compound & system & theory & remark & result \\
\hline
silicon nitride wet-etch step in which aqueous HF with H3PO4 breaks the Si-N bond of the model cluster Si(NH2)2(OH)-NH2 & 3 extra explicit H2O, [preassociated etchant] = 1 M, associative mechanism & PBE0-D3(BJ)/SMD//B3LYP-D4 & this method missed its lab check & relative Gibbs energy of the pre-reactive complex (25 °C, separated reactants as zero) -30.2 kJ/mol; free energy of TS1 (Si–F formation with H transfer) relative to the isolated reactants at 25 °C -13.6 kJ/mol; G_rel of the 1st intermediate (adduct, T = 25 °C, referenced to separated reactants) -55.9 kJ/mol; second-intermediate free energy referenced to the free reactants (adduct, 25 °C) -43.5 kJ/mol; Gibbs free energy change for forming the third intermediate (adduct) from the isolated reactants at 25 °C -98.1 kJ/mol; G_rel of the 4th intermediate (adduct, 25 °C, separated reactants as reference) -76.9 kJ/mol \\
hydrolytic cleavage of the silicon–oxygen bond of the SiO2 model compound SiF3-OSiH3 by H2O in an aqueous medium & microsolvated by 4 additional waters, in pure water, associative channel & ωB97M-V/C-PCM//B3LYP-D4 & this method missed its lab check & relative Gibbs energy of the pre-reactive complex (25 °C, separated reactants as zero) 30.3 kJ/mol; Gibbs free energy of the first transition state (Si-O bond formation) relative to the separated reactants at 25 °C 38.4 kJ/mol; G_rel of the 1st intermediate (adduct, T = 25 °C, referenced to separated reactants) 23.5 kJ/mol; second-intermediate free energy referenced to the free reactants (adduct, 25 °C) 22.1 kJ/mol; G_rel of the 3rd TS (Si–O bond scission with H transfer, T = 25 °C, zero at isolated reactants) 39.6 kJ/mol; Gibbs energy ΔG of the post-reactive complex relative to the reactants at infinite separation (25 °C) 32.8 kJ/mol \\
aqueous-phase scission of the germanium–silicon bond in GeH2(SiH3)-SiH3 (a molecular model for SiGe) by the F⁻ ion & no explicit water beyond the model, etchant concentration 1 mol·L⁻¹, direct mechanism, no adduct formed & r²SCAN-D4/SMD//B3LYP-D4 & this method missed its lab check; with so few waters the separated reactants lie too high, so the etchant seems too reactive & relative Gibbs energy of the pre-reactive complex (25 °C, separated reactants as zero) 15.2 kJ/mol; Gibbs energy ΔG of the post-reactive complex relative to the reactants at infinite separation (25 °C) 83.8 kJ/mol \\
acidic In–O hydrolysis (cluster: InF2(H2O)-OIn(OH)2(H2O), model for: In2O3, etchant: aq. H3O⁺) & hydrolysis reaction, 3 additional explicit waters, etchant concentration 1 mol/L & ωB97M-V/C-PCM//B3LYP-D4 & this method missed its lab check; includes the metal's uptake of water; the metal may hold too few waters; forms with a further bridge, which can be much lower, were left out & relative Gibbs energy of the pre-reactive complex (25 °C, separated reactants as zero) -134.6 kJ/mol; Gibbs free energy of activation for In–O bond cleavage at 25 °C relative to the separated reactants -81.8 kJ/mol; Gibbs energy ΔG of the post-reactive complex relative to the reactants at infinite separation (25 °C) -97.7 kJ/mol \\
aqueous Si-Ge scission with NH2O⁻ as the etching species (SiH2(OH)-GeH3 cluster for SiGe) & 3 additional explicit H₂O, etchant at 1 mol L⁻¹, associative reaction path & LC-ωPBE-D3(BJ)/SMD//B3LYP-D4 & this method missed its lab check & relative Gibbs energy of the pre-reactive complex (25 °C, separated reactants as zero) -12.7 kJ/mol; free energy of TS1 (Si–O formation with H transfer) relative to the isolated reactants at 25 °C 18.1 kJ/mol; G_rel of the 1st intermediate (adduct, T = 25 °C, referenced to separated reactants) -11.2 kJ/mol; relative free energy of TS2 at 25 °C (Si-Ge cleavage, separated reactants taken as zero) 9.7 kJ/mol; relative Gibbs energy ΔG of INT2 (bond cleaved, incoming group bound to the central atom, 25 °C, separated reactants as zero) -8.0 kJ/mol; TS3 free energy referenced to the free reactants (H transfer, 25 °C) -0.7 kJ/mol \\
aqueous-phase scission of the yttrium–oxygen bond in Y(OH)F(H2O)-OY(OH)2(H2O) (a molecular model for Y2O3) by the F⁻ ion & microsolvated by 3 extra waters, 1 mol/L etchant, metal binds the entering ligand first & PBE0-D3(BJ)/SMD//B3LYP-D4 & this method missed its lab check; includes the metal's uptake of water; the metal may hold too few waters; forms with a further bridge, which can be much lower, were left out & relative Gibbs energy of the pre-reactive complex (25 °C, separated reactants as zero) -45.1 kJ/mol; Gibbs free energy of the first transition state (Y-F bond formation) relative to the separated reactants at 25 °C -18.5 kJ/mol \\
breaking of the Si-O bond in SiF3-OAl(OH)3⁻ by HF2⁻ in aqueous solution, with the anion as a cluster model of a silicate of Al & 3 additional explicit H₂O, etchant at 1 mol L⁻¹, associative reaction path & r²SCAN-D4/SMD//B3LYP-D4 & this method missed its lab check; continuum solvation is poor at so high a charge; includes the metal's uptake of water; the metal may hold too few waters; forms with a further bridge, which can be much lower, were left out & relative Gibbs energy of the pre-reactive complex (25 °C, separated reactants as zero) 9.8 kJ/mol; Gibbs free energy of the first transition state (Si-F bond formation) relative to the separated reactants at 25 °C 23.6 kJ/mol; G_rel of the 1st intermediate (adduct, T = 25 °C, referenced to separated reactants) -7.3 kJ/mol; ΔG‡ of TS2 (Si–O bond making with H transfer, 25 °C) measured from the separated reactants 16.2 kJ/mol; second-intermediate free energy referenced to the free reactants (adduct, 25 °C) -9.8 kJ/mol; TS3 free energy referenced to the free reactants (H transfer, 25 °C) -4.7 kJ/mol \\
the aqueous cleavage of the Si-O bond of Si(OH)3-OSi(CH3)3 (a cluster model of a silylated oxide or low-k film) by H3PO4 & 3 further explicit waters, etchant at 1 mol/L, associative path & r²SCAN-D4/SMD//B3LYP-D4 & this method missed its lab check & relative Gibbs energy of the pre-reactive complex (25 °C, separated reactants as zero) 6.9 kJ/mol; G_rel of the 1st intermediate (adduct, T = 25 °C, referenced to separated reactants) 55.5 kJ/mol; G_rel of the 2nd TS (H transfer, 25 °C, reference: reactants at infinite separation) 60.2 kJ/mol; second-intermediate free energy referenced to the free reactants (adduct, 25 °C) 50.0 kJ/mol; TS3 free energy referenced to the free reactants (H transfer, 25 °C) 67.3 kJ/mol; Gibbs free energy change for forming the third intermediate (adduct) from the isolated reactants at 25 °C 68.4 kJ/mol \\
the aqueous oxidation of the Si-H bond of SiH2(GeH3)-H (a cluster model of SiGe) by H2O2 with HF & 3 further explicit waters, etchant at 1 mol/L, its parts already together, multistep oxidation & ωB97M-V/C-PCM//B3LYP-D4 & this method missed its lab check & relative Gibbs energy of the pre-reactive complex (25 °C, separated reactants as zero) 36.4 kJ/mol; ΔG‡(TS1) relative to separated reactants (Si–O formation + 4 H transfers, 25 °C) 119.2 kJ/mol; ΔG(INT) vs. separated reactants (adduct, 25 °C) 112.1 kJ/mol; Gibbs free energy of TS2 (H–O bond formation, Si–H and O–O bond cleavage) relative to the separated reactants at 25 °C 142.9 kJ/mol; Gibbs energy ΔG of the post-reactive complex relative to the reactants at infinite separation (25 °C) -389.3 kJ/mol \\
Si–O bond breaking mediated by two HF in the SiO2 model compound Si(OSiH3)(OH)F-OSiH3 in water & 3 extra explicit H2O, [preassociated etchant] = 1 M, associative mechanism & PBE0-D3(BJ)/SMD//B3LYP-D4 & this method missed its lab check & relative Gibbs energy of the pre-reactive complex (25 °C, separated reactants as zero) 25.5 kJ/mol; Gibbs free energy of the first transition state (Si-F bond formation) relative to the separated reactants at 25 °C 54.0 kJ/mol; G_rel of the 1st intermediate (adduct, T = 25 °C, referenced to separated reactants) 34.2 kJ/mol; free energy at 25 °C of the second activated complex (3 hydrogen transfers) relative to the sum of the individual reactant free energies 39.6 kJ/mol; second-intermediate free energy referenced to the free reactants (adduct, 25 °C) 38.7 kJ/mol; relative Gibbs energy of TS3 (Si-O scission, 25 °C, separated reactants = 0) 51.2 kJ/mol \\
acidic Si–O hydrolysis (cluster: Si(OH)3-OSi(OH)2F, model for: SiO2, etchant: aq. H3O⁺) & 3 additional explicit H₂O, etchant at 1 mol L⁻¹, associative reaction path & ωB97M-V/SMD//B3LYP-D4 & this method missed its lab check; probably too high, as the hydronium must stay beside the bond & relative Gibbs energy of the pre-reactive complex (25 °C, separated reactants as zero) 35.2 kJ/mol; free energy of TS1 (Si–O formation with H transfer) relative to the isolated reactants at 25 °C 65.5 kJ/mol; G_rel of the 1st intermediate (adduct, T = 25 °C, referenced to separated reactants) 59.4 kJ/mol; free energy at 25 °C of the second activated complex (2 hydrogen transfers) relative to the sum of the individual reactant free energies 84.8 kJ/mol; second-intermediate free energy referenced to the free reactants (adduct, 25 °C) 84.6 kJ/mol; Gibbs energy ΔG of the post-reactive complex relative to the reactants at infinite separation (25 °C) 52.2 kJ/mol \\
Ge(SiH3)2(OH)-SiH3 + NH4⁺/F⁻ (aqueous Ge–Si cleavage, SiGe cluster model) & microsolvated by 3 additional H2O, c(preassociated etchant) = 1 mol/L, direct path without an adduct & ωB97M-V/SMD//B3LYP-D4 & this method missed its lab check & relative Gibbs energy of the pre-reactive complex (25 °C, separated reactants as zero) 25.5 kJ/mol; relative Gibbs energy ΔG of the intermediate (bond cleaved, incoming group bound to the central atom, 25 °C, separated reactants as zero) 132.0 kJ/mol; G_rel of the 2nd TS (H transfer, 25 °C, reference: reactants at infinite separation) 136.2 kJ/mol; Gibbs energy ΔG of the post-reactive complex relative to the reactants at infinite separation (25 °C) 21.6 kJ/mol \\
aqueous oxidation of the Si-Si bond of Si(OH)3-SiH2CH3 (a cluster model of carbon-doped silicon) by H2O2 & extra explicit H2O: 3, etchant: 1 mol/L, reaction type: multistep oxidation & ωB97M-V/C-PCM//B3LYP-D4 & this method missed its lab check & relative Gibbs energy of the pre-reactive complex (25 °C, separated reactants as zero) 19.0 kJ/mol; ΔG‡(TS1) relative to separated reactants (Si–O formation + 3 H transfers, 25 °C) 94.3 kJ/mol; ΔG(INT) vs. separated reactants (adduct, 25 °C) 56.5 kJ/mol; ΔG(25 °C) for separated reactants → TS2 (Si–Si and O–O cleavage with Si–O formation and H transfer) 101.9 kJ/mol; Gibbs energy ΔG of the post-reactive complex relative to the reactants at infinite separation (25 °C) -555.4 kJ/mol \\
aqueous Si-O scission with the HF/H3O⁺ pair as the etchant (Si(OH)3-OSi(OH)2F cluster for SiO2) & 3 extra explicit H2O, [preassociated etchant] = 1 M, associative mechanism & r²SCAN-D4/SMD//B3LYP-D4 & this method missed its lab check & relative Gibbs energy of the pre-reactive complex (25 °C, separated reactants as zero) 19.3 kJ/mol; ΔG‡(TS1) relative to separated reactants (Si–F formation + 2 H transfers, 25 °C) 53.8 kJ/mol; G_rel of the 1st intermediate (adduct, T = 25 °C, referenced to separated reactants) 24.3 kJ/mol; second-intermediate free energy referenced to the free reactants (adduct, 25 °C) 44.4 kJ/mol; Gibbs energy ΔG of the post-reactive complex relative to the reactants at infinite separation (25 °C) 14.0 kJ/mol \\
the aqueous cleavage of the In-O bond of In(OH)F(H2O)-OIn(OH)2(H2O) (a cluster model of In2O3) by H2O2 (keeping its O-O bond) & 3 further explicit waters, etchant at 1 mol/L, a path on which the metal first binds the new group & LC-ωPBE-D3(BJ)/SMD//B3LYP-D4 & this method missed its lab check; includes the metal's uptake of water; the metal may hold too few waters; forms with a further bridge, which can be much lower, were left out & relative Gibbs energy of the pre-reactive complex (25 °C, separated reactants as zero) -54.6 kJ/mol; Gibbs free energy of the first transition state (In-O bond formation) relative to the separated reactants at 25 °C -32.4 kJ/mol; ΔG of the intermediate vs. separated reactants (bond intact, new ligand other than H2O on the metal, 25 °C) -53.6 kJ/mol; relative free energy of TS2 at 25 °C (In-O cleavage, separated reactants taken as zero) -12.7 kJ/mol; Gibbs energy ΔG of the post-reactive complex relative to the reactants at infinite separation (25 °C) -26.8 kJ/mol \\
wet chemical oxidation of the In-P bond in InP (cluster model In(OH)2(H2O)-PH2) by aqueous Br2 & extra explicit H2O: 3, etchant: 1 mol/L, reaction type: multistep oxidation & PBE0-D3(BJ)/SMD//B3LYP-D4 & this method missed its lab check; includes the metal's uptake of water; the metal may hold too few waters & relative Gibbs energy of the pre-reactive complex (25 °C, separated reactants as zero) -3.2 kJ/mol; first-intermediate Gibbs energy relative to separated reactants, bond unbroken and no new group apart from water on the metal after oxidant splitting at 25 °C -153.8 kJ/mol; G(INT2) − G(separated reactants), bond intact, oxidant split, no new ligand other than H2O on the metal, 25 °C -170.3 kJ/mol; relative Gibbs energy of TS3 (In-P scission, 25 °C, separated reactants = 0) -157.5 kJ/mol; Gibbs energy ΔG of the post-reactive complex relative to the reactants at infinite separation (25 °C) -308.6 kJ/mol \\
the aqueous cleavage of the Zr-O bond of Zr(OH)3-OZr(OH)3 (a cluster model of ZrO2) by acid hydrolysis with H3O⁺ & 6 further explicit waters, etchant at 1 mol/L, hydrolysis & LC-ωPBE-D3(BJ)/SMD//B3LYP-D4 & this method missed its lab check; includes the metal's uptake of water; the metal may hold too few waters; forms with a further bridge, which can be much lower, were left out & relative Gibbs energy of the pre-reactive complex (25 °C, separated reactants as zero) -133.7 kJ/mol; Gibbs energy of the transition state relative to the separated reactants (Zr-O forms and Zr-O breaks, 25 °C) -68.1 kJ/mol; Gibbs energy ΔG of the post-reactive complex relative to the reactants at infinite separation (25 °C) -100.8 kJ/mol \\
aqueous Si-O scission with the H3PO4/H3O⁺ pair as the etchant (Si(OSiH3)(OH)2-OSiH3 cluster for SiO2) & 3 extra explicit H2O, [preassociated etchant] = 1 M, associative mechanism & ωB97M-V/SMD//B3LYP-D4 & this method missed its lab check & relative Gibbs energy of the pre-reactive complex (25 °C, separated reactants as zero) 29.0 kJ/mol; Gibbs free energy of the first transition state (Si-O bond formation) relative to the separated reactants at 25 °C 68.2 kJ/mol; G_rel of the 1st intermediate (adduct, T = 25 °C, referenced to separated reactants) 61.5 kJ/mol; G_rel of the 2nd TS (H transfer, 25 °C, reference: reactants at infinite separation) 73.2 kJ/mol; second-intermediate free energy referenced to the free reactants (adduct, 25 °C) 72.7 kJ/mol; Gibbs energy ΔG of the post-reactive complex relative to the reactants at infinite separation (25 °C) 44.2 kJ/mol \\
aqueous SiF3-SiH3 + H2O reaction assisted by H3PO4 (Si–Si cleavage in a cluster model of silicon) & 3 additional explicit H₂O, etchant at 1 mol L⁻¹, associative reaction path & ωB97M-V/SMD//B3LYP-D4 & this method missed its lab check & relative Gibbs energy of the pre-reactive complex (25 °C, separated reactants as zero) 17.4 kJ/mol; ΔG‡(TS1) relative to separated reactants (Si–O formation + 2 H transfers, 25 °C) 45.5 kJ/mol; ΔG(INT) vs. separated reactants (adduct, 25 °C) 22.5 kJ/mol; second transition-state free energy at 25 °C for silicon–silicon bond cleavage with 2 hydrogen transfers, referenced to infinitely separated reactants 118.5 kJ/mol; Gibbs energy ΔG of the post-reactive complex relative to the reactants at infinite separation (25 °C) -87.9 kJ/mol \\
HF-mediated Si–O bond cleavage of Si(OH)3-OH in water & 4 additional explicit H₂O, etchant at 1 mol L⁻¹, associative reaction path & LC-ωPBE-D3(BJ)/SMD//B3LYP-D4 & this method missed its lab check & relative Gibbs energy of the pre-reactive complex (25 °C, separated reactants as zero) 19.9 kJ/mol; Gibbs free energy of the first transition state (Si-F bond formation) relative to the separated reactants at 25 °C 63.4 kJ/mol; G_rel of the 1st intermediate (adduct, T = 25 °C, referenced to separated reactants) 37.0 kJ/mol; second-intermediate free energy referenced to the free reactants (adduct, 25 °C) 23.1 kJ/mol; relative Gibbs energy of TS3 (Si-O scission, 25 °C, separated reactants = 0) 32.8 kJ/mol; Gibbs energy ΔG of the post-reactive complex relative to the reactants at infinite separation (25 °C) 3.0 kJ/mol \\
the aqueous cleavage of the Si-Si bond of Si(SiH3)2F-SiH3 (a cluster model of silicon) by acid hydrolysis with H3O⁺ & 3 further explicit waters, etchant at 1 mol/L, associative path & PBE0-D3(BJ)/SMD//B3LYP-D4 & this method missed its lab check; probably too high, as the hydronium must stay beside the bond & relative Gibbs energy of the pre-reactive complex (25 °C, separated reactants as zero) 33.3 kJ/mol; second transition-state free energy at 25 °C for silicon–silicon bond cleavage with 2 hydrogen transfers, referenced to infinitely separated reactants 163.7 kJ/mol; Gibbs energy ΔG of the post-reactive complex relative to the reactants at infinite separation (25 °C) -28.8 kJ/mol \\
the aqueous cleavage of the Si-O bond of Si(OH)2F-OSi(OH)3 (a cluster model of SiO2) by water & no further explicit waters, etchant at 1 mol/L, associative path & PBE0-D3(BJ)/SMD//B3LYP-D4 & this method missed its lab check & relative Gibbs energy of the pre-reactive complex (25 °C, separated reactants as zero) -0.4 kJ/mol; Gibbs free energy of the first transition state (Si-O bond formation) relative to the separated reactants at 25 °C 44.7 kJ/mol; ΔG(INT) vs. separated reactants (adduct, 25 °C) 40.2 kJ/mol; ΔG(separated reactants → TS2) for Si–O bond cleavage with transfer of hydrogen at 25 °C 125.5 kJ/mol; Gibbs energy ΔG of the post-reactive complex relative to the reactants at infinite separation (25 °C) 25.9 kJ/mol \\
wet-chemical Si-H bond oxidation by aqueous PAA (peracetic acid) in a SiH(SiH3)F-H cluster representing silicon & extra explicit H2O: 3, etchant: 1 mol/L, reaction type: multistep oxidation & ωB97M-V/C-PCM//B3LYP-D4 & this method missed its lab check & relative Gibbs energy of the pre-reactive complex (25 °C, separated reactants as zero) 24.2 kJ/mol; free energy of TS1 (Si–O formation with H transfer) relative to the isolated reactants at 25 °C 45.1 kJ/mol; ΔG(INT) vs. separated reactants (adduct, 25 °C) 49.8 kJ/mol; free energy of the second transition state (H–O bond forming, Si–H and O–O bonds breaking, hydrogen transfer) with respect to the isolated reactants at 25 °C 95.1 kJ/mol; Gibbs energy ΔG of the post-reactive complex relative to the reactants at infinite separation (25 °C) -422.5 kJ/mol \\
acidic Si–O hydrolysis (cluster: Si(OH)F2-OSiH3, model for: SiO2, etchant: aq. H3O⁺) & cluster-continuum, 1 added explicit waters, etchant at 1 M, addition–elimination via an adduct & r²SCAN-D4/SMD//B3LYP-D4 & this method missed its lab check; with so few waters the separated reactants lie too high, so the etchant seems too reactive & relative Gibbs energy of the pre-reactive complex (25 °C, separated reactants as zero) 30.4 kJ/mol; Gibbs free energy of the first transition state (Si-O bond formation) relative to the separated reactants at 25 °C 63.9 kJ/mol; G_rel of the 1st intermediate (adduct, T = 25 °C, referenced to separated reactants) 59.4 kJ/mol; G_rel of the 2nd TS (H transfer, 25 °C, reference: reactants at infinite separation) 104.1 kJ/mol; second-intermediate free energy referenced to the free reactants (adduct, 25 °C) 85.9 kJ/mol; G_rel of the 3rd TS (Si–O bond scission with H transfer, T = 25 °C, zero at isolated reactants) 82.6 kJ/mol \\
aqueous hydrolysis of the germanium model compound GeH2(GeH3)-GeH3 at the Ge-Ge bond & no explicit water beyond the model, etchant concentration 1 mol·L⁻¹, direct mechanism, no adduct formed & DLPNO-CCSD(T)/CBS//B3LYP-D4 plus ωB97M-V/SMD solvation & this method missed its lab check & relative Gibbs energy of the pre-reactive complex (25 °C, separated reactants as zero) 12.0 kJ/mol; ΔG(TS) relative to separated reactants (Ge–O formation, Ge–Ge scission, H transfer, 25 °C) 211.8 kJ/mol; Gibbs energy ΔG of the post-reactive complex relative to the reactants at infinite separation (25 °C) 38.7 kJ/mol \\
Sn-O bond-breaking reaction in wet etching of Sn silicate by aqueous H3PO4 (cluster model Sn(OH)3-OSi(OH)3) & microsolvated by 3 extra waters, 1 mol/L etchant, metal binds the entering ligand first & PBE0-D3(BJ)/SMD//B3LYP-D4 & this method missed its lab check; includes the metal's uptake of water; the metal may hold too few waters; forms with a further bridge, which can be much lower, were left out & relative Gibbs energy of the pre-reactive complex (25 °C, separated reactants as zero) -37.9 kJ/mol; free energy of TS1 (Sn–O formation with H transfer) relative to the isolated reactants at 25 °C -12.5 kJ/mol; Gibbs energy ΔG of the post-reactive complex relative to the reactants at infinite separation (25 °C) -58.5 kJ/mol \\
Sn–N bond cleavage in SnF3-NHSn(OH)3 (a cluster model of the oxidized tin nitride surface) by F⁻ in aqueous solution & microsolvated by 3 extra waters, 1 mol/L etchant, metal binds the entering ligand first & LC-ωPBE-D3(BJ)/SMD//B3LYP-D4 & this method missed its lab check; includes the metal's uptake of water; the metal may hold too few waters; forms with a further bridge, which can be much lower, were left out & relative Gibbs energy of the pre-reactive complex (25 °C, separated reactants as zero) -157.6 kJ/mol; Gibbs free energy of the first transition state (Sn-F bond formation) relative to the separated reactants at 25 °C -119.4 kJ/mol; ΔG of the intermediate vs. separated reactants (bond intact, new ligand other than H2O on the metal, 25 °C) -199.6 kJ/mol; second-transition-state Gibbs free energy relative to the reactant asymptote, Sn-O forms and Sn-N breaks, 25 °C -85.3 kJ/mol; Gibbs energy ΔG of the post-reactive complex relative to the reactants at infinite separation (25 °C) -197.1 kJ/mol \\
Si–Ge bond cleavage in SiH2(OH)-GeH3 (SiGe cluster model) by OH⁻ and N(CH3)4⁺ in aqueous solution & 3 extra explicit H2O, [preassociated etchant] = 1 M, associative mechanism & ωB97M-V/C-PCM//B3LYP-D4 & this method missed its lab check & relative Gibbs energy of the pre-reactive complex (25 °C, separated reactants as zero) -26.9 kJ/mol; free energy of TS1 (Si–O formation with H transfer) relative to the isolated reactants at 25 °C 26.4 kJ/mol; G_rel of the 1st intermediate (adduct, T = 25 °C, referenced to separated reactants) -20.9 kJ/mol; relative free energy of TS2 at 25 °C (Si-Ge cleavage, separated reactants taken as zero) -17.8 kJ/mol; relative Gibbs energy ΔG of INT2 (bond cleaved, incoming group bound to the central atom, 25 °C, separated reactants as zero) -60.8 kJ/mol; TS3 free energy referenced to the free reactants (H transfer, 25 °C) -40.5 kJ/mol \\
breaking by water, helped by H3PO4, of the Si-Si bond of an edge SiH(OH)-Si on a ten-atom silicon cage capped with H (a (100)-face cluster model of silicon), in aqueous solution & 3 additional explicit H₂O, etchant at 1 mol L⁻¹, associative reaction path & PBE0-D3(BJ)/SMD//B3LYP-D4 & this method missed its lab check & relative Gibbs energy of the pre-reactive complex (25 °C, separated reactants as zero) 3.0 kJ/mol; G_rel of the 1st intermediate (adduct, T = 25 °C, referenced to separated reactants) 78.6 kJ/mol; G(TS2) − G(separated reactants) for the Si–Si bond-breaking step at 25 °C 94.3 kJ/mol; relative Gibbs energy ΔG of INT2 (bond cleaved, incoming group bound to the central atom, 25 °C, separated reactants as zero) 72.6 kJ/mol; Gibbs free energy of TS3 (2 H transfers) relative to the separated reactants at 25 °C 68.5 kJ/mol; Gibbs energy ΔG of the post-reactive complex relative to the reactants at infinite separation (25 °C) -33.5 kJ/mol \\
H2F3⁻-induced Si–N scission of Si(OSiH3)2(NH2)-NHSiH3 (SiON cluster model) in water & 3 additional explicit H₂O, etchant at 1 mol L⁻¹, associative reaction path & ωB97M-V/SMD//B3LYP-D4 & this method missed its lab check & relative Gibbs energy of the pre-reactive complex (25 °C, separated reactants as zero) 16.1 kJ/mol; Gibbs free energy of the first transition state (Si-F bond formation) relative to the separated reactants at 25 °C 22.1 kJ/mol; G_rel of the 1st intermediate (adduct, T = 25 °C, referenced to separated reactants) -34.7 kJ/mol; second-intermediate free energy referenced to the free reactants (adduct, 25 °C) -7.6 kJ/mol; relative Gibbs energy of the third transition state (Si-F bond formation, 25 °C, separated reactants = 0) 15.0 kJ/mol; Gibbs free energy change for forming the third intermediate (adduct) from the isolated reactants at 25 °C -66.3 kJ/mol \\
the aqueous cleavage of the Si-Si bond of SiH(SiH3)2-SiH3 (a cluster model of silicon) by HF2⁻ & no further explicit waters, etchant at 1 mol/L, direct path with no adduct & PBE0-D3(BJ)/SMD//B3LYP-D4 & this method missed its lab check; with so few waters the separated reactants lie too high, so the etchant seems too reactive & relative Gibbs energy of the pre-reactive complex (25 °C, separated reactants as zero) 32.2 kJ/mol; relative Gibbs free energy of TS1 (Si-F bond making, Si-Si bond breaking, 25 °C, separated reactants = 0) 91.9 kJ/mol; relative Gibbs energy ΔG of the intermediate (bond cleaved, incoming group bound to the central atom, 25 °C, separated reactants as zero) 89.0 kJ/mol; G_rel of the 2nd TS (H transfer, 25 °C, reference: reactants at infinite separation) 89.1 kJ/mol; Gibbs energy ΔG of the post-reactive complex relative to the reactants at infinite separation (25 °C) -30.7 kJ/mol \\
wet chemical oxidation of the Si-Ge bond in SiGe (cluster model SiH2(GeH3)-GeH3) by aqueous H2O2 & no additional explicit waters, 1 M etchant, concerted oxidation & r²SCAN-D4/SMD//B3LYP-D4 & this method missed its lab check & relative Gibbs energy of the pre-reactive complex (25 °C, separated reactants as zero) 25.4 kJ/mol; G(TS) − G(separated reactants) at 25 °C for forming Si-O and Ge-O while breaking Si-Ge and O-O 157.3 kJ/mol; Gibbs energy ΔG of the post-reactive complex relative to the reactants at infinite separation (25 °C) -400.1 kJ/mol \\